Relaxed structures from a DFT study of Se on Ge's site at the 90° Shockley partial in Ge (Fd-3m)

They can include metastable forms and reference structures, such as a clean host or a free molecule. Learned potentials proposed many of the starting structures, and made any amorphous part.

The defect in the dipole's cell (Ge575Se), relaxed in r2SCAN:
576
Lattice="19.6782 -19.7375 0.0104 21.9969 19.7375 -0.0297 0 0 16.0607" pbc="T T T"
Ge 20.501 -16.855 0.029
Ge 22.782 -16.021 0.021
Ge 15.731 -13.563 0.023
Ge 22.69 -13.565 0.013
Ge 18.051 -12.737 0.021
Ge 24.968 -12.704 0.006
Ge 11.009 -10.299 0.021
Ge 18.021 -10.268 0.013
Ge 24.935 -10.265 -0.001
Ge 20.343 -9.449 0.007
Ge 20.375 -6.985 0.005
Ge 29.539 -6.258 -0.007
Ge 15.732 -6.156 0.002
Ge 22.7 -6.162 -0.003
Ge 8.61 -6.147 0.014
Ge 8.525 -3.67 0.003
Ge 15.836 -3.686 0.001
Ge 22.814 -3.7 -0.005
Ge 36.267 -3.733 0.044
Ge 31.841 -3.095 0.021
Ge 3.822 -2.88 0.03
Ge 18.21 -2.876 -0.003
Ge 18.531 -0.423 0.005
Ge 35.508 2.844 0.026
Ge 7.673 2.916 -0.002
Ge 21.162 2.872 -0.004
Ge 14.36 3.02 0.013
Ge 30.653 3.515 0.044
Ge 23.512 3.698 -0.006
Ge 37.82 3.706 0.009
Ge 16.662 3.769 -0.003
Ge 30.675 6.041 0.012
Ge 16.72 6.206 0
Ge 23.615 6.16 -0.005
Ge 33.009 6.931 0
Ge 19.025 7.013 -0.005
Ge 25.959 6.964 -0.002
Ge 25.985 9.435 -0.002
Ge 19.042 9.462 0.002
Ge 28.319 10.248 0.011
Ge 14.446 10.27 0.013
Ge 21.347 10.286 -0.006
Ge 14.41 12.709 0.042
Ge 21.307 12.744 -0.001
Ge 28.29 12.73 0
Ge 16.687 13.554 0.014
Ge 23.614 13.563 -0.004
Ge 23.514 16.024 0.002
Ge 18.856 16.855 0.02
Ge 3.489 -0.416 0.095
Ge 38.17 -0.427 0.062
Ge 1.122 0.416 0.055
Ge 7.948 0.448 0.079
Ge 35.777 0.373 0.119
Ge 13.925 0.643 0.272
Ge 11.606 0.649 1.305
Ge 11.044 3.002 1.84
Ge 12.197 -6.083 1.946
Ge 12.233 -3.577 1.877
Ge 24.365 0.399 1.929
Ge 8.716 7.066 1.934
Ge 17.042 -16.843 2.042
Ge 19.338 -16.011 2.037
Ge 19.235 -13.553 2.026
Ge 26.124 -13.528 1.999
Ge 14.525 -12.77 2.032
Ge 21.538 -12.73 2.018
Ge 14.512 -10.28 2.017
Ge 21.502 -10.272 2.012
Ge 28.373 -10.249 1.975
Ge 16.849 -9.451 2.023
Ge 30.688 -9.495 1.994
Ge 9.841 -9.441 2.03
Ge 23.805 -9.439 2.009
Ge 30.667 -7.077 1.996
Ge 16.88 -6.974 2.022
Ge 23.834 -6.987 2.004
Ge 9.843 -6.929 2.016
Ge 19.225 -6.163 2.014
Ge 26.145 -6.172 1.992
Ge 5.029 -3.692 2.042
Ge 19.333 -3.696 2.015
Ge 26.252 -3.718 1.986
Ge 21.684 -2.871 1.999
Ge 28.57 -2.911 2.01
Ge 7.351 -2.829 2.049
Ge 14.678 -2.815 1.985
Ge 29.127 -0.487 1.961
Ge 21.985 -0.417 1.985
Ge 17.494 0.426 2.031
Ge 39.347 0.429 2.016
Ge 4.263 2.885 2.022
Ge 17.722 2.884 2.008
Ge 24.676 2.853 1.986
Ge 27.078 3.628 1.982
Ge 34.238 3.591 2.032
Ge 20.045 3.709 2.002
Ge 6.508 3.767 1.983
Ge 13.274 3.9 1.993
Ge 27.139 6.111 1.991
Ge 34.188 6.092 2.013
Ge 20.147 6.167 2.001
Ge 13.299 6.305 2.004
Ge 29.506 6.892 2.028
Ge 15.606 7.044 2.005
Ge 22.468 6.995 1.999
Ge 29.516 9.406 2.012
Ge 15.603 9.473 2.013
Ge 22.498 9.457 2.003
Ge 17.895 10.293 2.006
Ge 24.821 10.277 2.002
Ge 17.851 12.739 2.012
Ge 24.791 12.744 2.005
Ge 20.141 13.564 2.007
Ge 27.113 13.576 2.006
Ge 20.035 16.015 2.01
Ge 22.318 16.849 2.005
Ge 21.999 19.311 2.014
Ge 32.928 -6.206 2.054
Ge 32.907 -3.753 2.127
Ge 35.14 -2.857 2.057
Ge 34.472 -0.457 2.113
Ge 15.179 -0.384 2.081
Ge 4.663 0.433 2.1
Ge 31.856 2.711 2.081
Ge 7.08 -0.357 2.203
Ge 31.729 0.225 2.477
Ge 11.741 -0.356 3.61
Ge 11.129 -2.765 3.912
Ge 25.432 -0.434 3.945
Ge 27.785 0.339 3.862
Ge 9.888 3.853 3.861
Ge 9.873 6.277 3.918
Ge 20.511 -16.849 4.044
Ge 22.79 -16.011 4.039
Ge 15.745 -13.56 4.036
Ge 22.69 -13.56 4.027
Ge 18.061 -12.735 4.033
Ge 24.977 -12.73 4.017
Ge 11.008 -10.3 4.036
Ge 18.029 -10.271 4.026
Ge 24.937 -10.287 4.012
Ge 20.349 -9.451 4.02
Ge 27.229 -9.47 3.992
Ge 13.337 -9.424 4.016
Ge 20.381 -6.99 4.016
Ge 27.229 -7.044 4
Ge 13.351 -6.92 3.99
Ge 29.538 -6.315 4.007
Ge 22.701 -6.161 4.009
Ge 8.681 -6.058 4.034
Ge 15.714 -6.127 4.027
Ge 29.553 -3.914 4.006
Ge 22.812 -3.704 4
Ge 36.298 -3.735 4.036
Ge 15.789 -3.645 4.032
Ge 8.667 -3.535 4.028
Ge 3.793 -2.889 4.039
Ge 18.185 -2.86 4.023
Ge 25.139 -2.884 3.986
Ge 3.465 -0.424 4.047
Ge 38.235 -0.422 4.005
Ge 1.133 0.423 4.03
Ge 20.875 0.419 4.019
Ge 35.868 0.399 3.957
Ge 28.205 2.778 4.014
Ge 14.296 2.909 3.976
Ge 21.171 2.874 4.004
Ge 35.528 2.856 4.03
Ge 7.622 3.015 4.017
Ge 16.608 3.716 4.01
Ge 23.523 3.698 3.989
Ge 37.835 3.714 4.018
Ge 16.698 6.17 4.009
Ge 23.626 6.165 3.998
Ge 33.006 6.929 4.023
Ge 19.007 6.99 4.006
Ge 25.973 6.973 3.992
Ge 12.161 7.072 4.008
Ge 19.032 9.443 4.006
Ge 12.151 9.491 4.012
Ge 26.003 9.454 4.001
Ge 14.453 10.278 4.015
Ge 21.337 10.273 4.01
Ge 28.344 10.284 4.007
Ge 14.424 12.71 4.031
Ge 21.298 12.731 4.012
Ge 28.338 12.784 4.006
Ge 16.7 13.556 4.018
Ge 23.602 13.554 4.01
Ge 23.495 16.012 4.01
Ge 18.883 16.855 4.016
Ge 18.503 -0.406 4.078
Ge 14.037 0.447 4.06
Ge 30.661 3.499 4.103
Ge 30.669 6.032 4.057
Ge 31.769 -2.999 4.192
Ge 8.047 0.627 4.306
Ge 31.29 -0.654 4.82
Ge 10.357 0.638 5.346
Ge 28.937 -0.638 5.76
Ge 10.923 2.98 5.87
Ge 19.231 -13.561 6.045
Ge 26.123 -13.512 6.039
Ge 14.56 -12.731 6.04
Ge 21.534 -12.738 6.038
Ge 14.53 -10.255 6.022
Ge 21.495 -10.281 6.031
Ge 28.384 -10.261 5.994
Ge 23.798 -9.455 6.019
Ge 30.684 -9.464 6.029
Ge 9.837 -9.443 6.042
Ge 16.863 -9.44 6.03
Ge 16.892 -6.971 6.023
Ge 23.816 -7.007 6.018
Ge 30.68 -7.044 6.035
Ge 9.841 -6.937 6.039
Ge 19.234 -6.161 6.021
Ge 26.122 -6.202 6.007
Ge 12.19 -6.088 6.014
Ge 26.184 -3.765 6.005
Ge 5.012 -3.715 6.034
Ge 19.345 -3.7 6.015
Ge 12.218 -3.585 5.988
Ge 28.487 -3.018 5.99
Ge 21.694 -2.869 6.007
Ge 35.179 -2.904 6.048
Ge 7.313 -2.824 6.024
Ge 22.004 -0.418 6.006
Ge 34.962 -0.429 6.033
Ge 24.346 0.419 5.963
Ge 39.38 0.422 6.008
Ge 4.269 2.898 6.036
Ge 17.709 2.878 6.02
Ge 24.652 2.872 6.001
Ge 13.234 3.742 5.993
Ge 20.041 3.702 6.009
Ge 27.03 3.672 5.99
Ge 6.52 3.79 6.046
Ge 27.119 6.144 6.007
Ge 13.268 6.188 5.998
Ge 20.144 6.164 6.012
Ge 34.238 6.152 6.029
Ge 29.477 6.94 6.026
Ge 8.732 7.044 5.953
Ge 15.571 7.001 6.012
Ge 22.47 6.984 6.008
Ge 15.587 9.445 6.019
Ge 22.497 9.447 6.013
Ge 29.503 9.435 6.018
Ge 17.889 10.261 6.012
Ge 24.821 10.262 6.011
Ge 17.855 12.706 6.01
Ge 24.786 12.73 6.013
Ge 20.141 13.558 6.018
Ge 27.105 13.555 6.013
Ge 20.048 16.015 6.021
Ge 22.332 16.851 6.022
Ge 22.053 19.321 6.022
Ge 17.033 -16.853 6.06
Ge 19.332 -16.021 6.055
Ge 32.979 -6.265 6.072
Ge 32.966 -3.846 6.118
Ge 14.633 -2.812 6.066
Ge 6.799 -0.386 6.133
Ge 4.495 0.43 6.079
Ge 17.325 0.433 6.088
Ge 32.015 2.786 6.137
Ge 34.328 3.68 6.052
Ge 14.898 -0.345 6.199
Ge 32.689 0.39 6.478
Ge 10.222 -0.39 7.627
Ge 27.897 0.347 7.815
Ge 10.847 -2.802 7.92
Ge 25.492 -0.43 7.934
Ge 9.889 3.837 7.912
Ge 22.698 -13.558 8.045
Ge 24.976 -12.693 8.038
Ge 18.023 -10.265 8.044
Ge 24.947 -10.251 8.03
Ge 13.345 -9.449 8.03
Ge 20.344 -9.447 8.038
Ge 27.248 -9.435 8.001
Ge 13.377 -6.961 8.004
Ge 20.373 -6.984 8.034
Ge 27.266 -6.996 8.013
Ge 15.731 -6.155 8.032
Ge 22.696 -6.161 8.026
Ge 29.574 -6.196 8.033
Ge 8.608 -6.144 8.044
Ge 29.611 -3.751 8.034
Ge 36.326 -3.793 8.024
Ge 8.522 -3.668 8.035
Ge 15.835 -3.685 8.03
Ge 22.8 -3.7 8.022
Ge 18.209 -2.874 8.024
Ge 25.13 -2.877 8.006
Ge 18.534 -0.421 8.028
Ge 38.351 -0.432 8.039
Ge 20.873 0.421 8
Ge 36.048 0.381 8.031
Ge 28.206 2.81 7.971
Ge 7.671 2.915 8.029
Ge 21.16 2.875 8.02
Ge 14.361 3.019 8.041
Ge 30.62 3.591 8.043
Ge 23.511 3.699 8.012
Ge 37.835 3.714 8.047
Ge 16.663 3.771 8.024
Ge 30.652 6.09 8.03
Ge 16.72 6.21 8.023
Ge 23.613 6.162 8.02
Ge 9.865 6.259 7.962
Ge 33 6.94 8.028
Ge 12.164 7.031 8.002
Ge 19.027 7.012 8.021
Ge 25.957 6.967 8.019
Ge 25.982 9.438 8.025
Ge 12.159 9.451 8.006
Ge 19.043 9.461 8.025
Ge 14.459 10.246 8.038
Ge 28.317 10.249 8.032
Ge 21.349 10.281 8.022
Ge 21.309 12.738 8.025
Ge 28.287 12.731 8.027
Ge 16.718 13.51 8.02
Ge 23.616 13.56 8.025
Ge 23.518 16.02 8.028
Ge 18.897 16.837 8.033
Ge 20.512 -16.852 8.063
Ge 22.791 -16.016 8.054
Ge 15.74 -13.558 8.054
Ge 18.058 -12.732 8.053
Ge 11.008 -10.292 8.052
Ge 31.922 -2.985 8.147
Ge 3.824 -2.883 8.06
Ge 3.501 -0.417 8.13
Ge 1.145 0.419 8.094
Ge 7.94 0.446 8.112
Ge 35.536 2.823 8.061
Ge 14.436 12.674 8.064
Ge 13.928 0.642 8.302
Ge 32.51 -0.655 8.704
Ge 11.607 0.647 9.335
Ge 34.779 -0.634 9.843
Ge 12.233 -3.575 9.908
Ge 28.744 -0.449 9.934
Ge 11.046 2.999 9.87
Ge 26.123 -13.531 10.03
Ge 21.539 -12.73 10.049
Ge 14.501 -10.295 10.046
Ge 21.502 -10.273 10.042
Ge 28.373 -10.255 10.004
Ge 30.687 -9.506 10.02
Ge 23.804 -9.44 10.038
Ge 30.677 -7.089 10.02
Ge 23.828 -6.988 10.032
Ge 9.842 -6.925 10.047
Ge 19.218 -6.167 10.044
Ge 26.137 -6.172 10.019
Ge 12.196 -6.08 9.977
Ge 19.325 -3.699 10.044
Ge 26.225 -3.718 10.015
Ge 21.673 -2.872 10.028
Ge 28.536 -2.916 10.041
Ge 14.68 -2.813 10.016
Ge 21.966 -0.416 10.012
Ge 24.336 0.409 9.956
Ge 17.725 2.888 10.038
Ge 24.659 2.861 10.013
Ge 34.172 3.53 10.042
Ge 27.053 3.644 10.006
Ge 20.049 3.71 10.034
Ge 6.508 3.764 10.016
Ge 13.275 3.896 10.023
Ge 27.13 6.125 10.02
Ge 34.16 6.053 10.032
Ge 20.146 6.17 10.033
Ge 13.301 6.3 10.033
Ge 15.611 7.033 10.036
Ge 22.47 6.993 10.031
Ge 8.714 7.061 9.964
Ge 29.507 9.423 10.042
Ge 15.612 9.459 10.044
Ge 22.496 9.456 10.036
Ge 17.903 10.282 10.037
Ge 24.821 10.273 10.034
Ge 17.863 12.724 10.041
Ge 24.788 12.742 10.039
Ge 20.15 13.555 10.038
Ge 27.111 13.571 10.039
Ge 20.052 16.005 10.037
Ge 22.329 16.846 10.037
Ge 17.053 -16.85 10.072
Ge 19.345 -16.012 10.07
Ge 19.237 -13.555 10.057
Ge 14.505 -12.792 10.058
Ge 16.84 -9.461 10.053
Ge 9.837 -9.435 10.06
Ge 16.873 -6.98 10.052
Ge 32.968 -6.306 10.102
Ge 32.964 -3.891 10.132
Ge 5.025 -3.695 10.076
Ge 35.221 -3.026 10.052
Ge 7.347 -2.83 10.082
Ge 15.186 -0.382 10.111
Ge 4.655 0.43 10.144
Ge 17.503 0.429 10.061
Ge 39.384 0.425 10.059
Ge 31.701 2.771 10.112
Ge 4.263 2.884 10.056
Ge 29.491 6.92 10.057
Ge 22.024 19.309 10.06
Ge 7.073 -0.359 10.241
Ge 31.028 0.374 10.28
Ge 11.744 -0.356 11.64
Ge 11.129 -2.764 11.943
Ge 35.79 0.359 11.926
Ge 9.888 3.849 11.892
Ge 9.873 6.271 11.947
Ge 24.974 -12.733 12.047
Ge 24.933 -10.29 12.041
Ge 20.341 -9.459 12.049
Ge 27.225 -9.474 12.019
Ge 13.334 -9.427 12.044
Ge 20.372 -6.997 12.045
Ge 27.221 -7.048 12.025
Ge 13.35 -6.921 12.019
Ge 29.53 -6.323 12.019
Ge 22.691 -6.166 12.038
Ge 29.552 -3.921 12.021
Ge 22.795 -3.709 12.031
Ge 25.115 -2.885 12.018
Ge 25.349 -0.428 12.002
Ge 38.187 -0.436 12.004
Ge 27.666 0.371 11.956
Ge 35.492 2.829 12.027
Ge 14.298 2.909 12.008
Ge 21.172 2.874 12.04
Ge 7.622 3.012 12.048
Ge 16.611 3.715 12.043
Ge 23.524 3.695 12.03
Ge 37.813 3.689 12.035
Ge 16.7 6.169 12.046
Ge 23.626 6.164 12.034
Ge 32.997 6.926 12.045
Ge 19.008 6.992 12.043
Ge 25.974 6.971 12.032
Ge 12.161 7.064 12.037
Ge 19.03 9.448 12.049
Ge 12.151 9.48 12.038
Ge 26.002 9.452 12.037
Ge 21.336 10.273 12.047
Ge 28.343 10.283 12.047
Ge 28.336 12.783 12.042
Ge 23.6 13.553 12.047
Ge 18.899 16.848 12.044
Ge 20.509 -16.853 12.08
Ge 22.788 -16.014 12.072
Ge 15.728 -13.58 12.06
Ge 22.687 -13.563 12.058
Ge 18.048 -12.748 12.061
Ge 11.006 -10.302 12.061
Ge 18.02 -10.282 12.054
Ge 8.68 -6.058 12.067
Ge 15.713 -6.128 12.058
Ge 36.335 -3.778 12.08
Ge 15.79 -3.645 12.064
Ge 8.667 -3.535 12.06
Ge 31.783 -3.026 12.108
Ge 3.789 -2.891 12.077
Ge 18.186 -2.86 12.055
Ge 3.451 -0.427 12.098
Ge 18.508 -0.406 12.113
Ge 1.112 0.418 12.092
Ge 14.041 0.447 12.091
Ge 20.884 0.418 12.062
Ge 28.158 2.804 12.05
Ge 30.596 3.573 12.149
Ge 30.645 6.077 12.097
Ge 14.464 10.237 12.059
Ge 14.446 12.657 12.081
Ge 21.295 12.732 12.053
Ge 16.715 13.52 12.06
Ge 23.489 16.011 12.051
Ge 8.049 0.624 12.338
Ge 31.188 -0.67 12.482
Ge 10.361 0.638 13.376
Ge 28.952 -0.642 13.76
Ge 10.924 2.98 13.901
Ge 14.525 -10.263 14.049
Ge 28.38 -10.266 14.02
Ge 23.792 -9.46 14.048
Ge 30.666 -7.056 14.049
Ge 23.81 -7.01 14.045
Ge 26.114 -6.203 14.031
Ge 12.191 -6.09 14.043
Ge 26.177 -3.763 14.028
Ge 19.345 -3.703 14.049
Ge 12.22 -3.586 14.018
Ge 28.482 -3.025 14.001
Ge 21.694 -2.872 14.046
Ge 24.65 2.867 14.048
Ge 13.235 3.743 14.025
Ge 20.043 3.701 14.045
Ge 34.227 6.142 14.049
Ge 13.268 6.188 14.031
Ge 20.145 6.163 14.048
Ge 8.731 7.04 13.981
Ge 22.471 6.983 14.044
Ge 22.497 9.446 14.049
Ge 24.821 10.261 14.047
Ge 24.785 12.729 14.048
Ge 27.105 13.555 14.048
Ge 17.008 -16.862 14.085
Ge 19.314 -16.032 14.081
Ge 19.219 -13.57 14.073
Ge 26.121 -13.515 14.068
Ge 14.551 -12.743 14.066
Ge 21.525 -12.745 14.067
Ge 21.488 -10.287 14.06
Ge 30.681 -9.474 14.051
Ge 9.838 -9.447 14.072
Ge 16.859 -9.446 14.059
Ge 16.89 -6.976 14.053
Ge 9.842 -6.94 14.069
Ge 32.965 -6.276 14.085
Ge 19.232 -6.165 14.052
Ge 32.951 -3.851 14.063
Ge 5.011 -3.716 14.069
Ge 35.171 -2.931 14.065
Ge 7.313 -2.826 14.057
Ge 14.634 -2.812 14.097
Ge 34.931 -0.472 14.052
Ge 22.004 -0.421 14.062
Ge 4.498 0.43 14.114
Ge 17.327 0.432 14.123
Ge 24.349 0.413 14.05
Ge 32.642 0.361 14.051
Ge 39.255 0.403 14.068
Ge 31.983 2.786 14.117
Ge 4.269 2.897 14.068
Ge 17.71 2.877 14.054
Ge 27.029 3.665 14.056
Ge 34.308 3.665 14.063
Ge 6.52 3.788 14.076
Ge 27.12 6.138 14.052
Ge 29.477 6.938 14.087
Ge 15.573 6.996 14.054
Ge 15.588 9.437 14.071
Ge 29.503 9.433 14.064
Ge 17.884 10.268 14.06
Ge 17.847 12.718 14.073
Ge 20.132 13.566 14.06
Ge 20.031 16.025 14.071
Ge 22.318 16.853 14.064
Ge 21.977 19.316 14.071
Ge 6.801 -0.387 14.168
Ge 14.899 -0.345 14.231
Ge 10.227 -0.391 15.655
Ge 10.849 -2.804 15.95
Ge 28.037 0.289 15.926
Ge 9.89 3.84 15.941
Ge 27.234 -9.457 16.028
Ge 13.377 -6.964 16.034
Ge 27.235 -7.026 16.038
Ge 29.541 -3.833 16.044
Ge 25.147 -2.873 16.044
Se 31.579 -0.659 15.982
Ge 25.573 -0.434 15.998
Ge 20.87 0.418 16.045
Ge 28.229 2.766 16.019
Ge 9.864 6.262 15.992
Ge 12.163 7.037 16.032
Ge 12.153 9.458 16.037
Ge 13.346 -9.453 16.06
